DFT results

PET-OMat-S+D3(BJ) (machine-learned potential) run on WMoSe3Te (space group P3m1), neutral Mo vacancy (next to 6 Se), 36-atom cell, from the pure elements finished: energy of formation = 4.69 eV
PBE+D3(BJ) run on SbSI (space group No. 62), point defect Li(i)[0], 24-atom cell, μi = μi(pure element) finished: energy of formation = -0.71 eV